Calculated properties

compound & space group & system & functional & lowest optical phonon at the zone centre (negative if imaginary) [cm⁻¹] \\
\hline
tetragonal BiCuSeO & P4/nmm & - & DFT (PBEsol) & 52.86 \\
GaSe (gallium selenide) & - & two-dimensional crystal, +3% in-plane uniaxial strain perpendicular to the shortest lattice vector & r²SCAN+D3(BJ)-ATM & 57.01 \\
rhombohedral ordered SnSe$_{0.5}$Te$_{0.5}$ & R$\bar{3}$m & at 3 GPa & PET-OMat-S (machine-learned potential) & 47.85 \\
cubic Ni$_{3}$Al (trinickel aluminide) & Fm$\bar{3}$m & - & EAM (force field) & 226.6 \\